First-principles data

We ran r2SCAN+rVV10 on Y2ZrGeTe6 [C2/m] and found that its E_f is -1.09 eV/atom.